Calculated properties

## an O vacancy near the interface of amorphous ZrO2 on amorphous SiO2, 5.7 Å into the amorphous ZrO2 from interface 2, at a site bonded to 3 Zr
HSE06 hybrid DFT results
remark: one site in one model; this method missed its lab check
a_iso (91Zr, atom with the most spin, q = -1): -64.4 MHz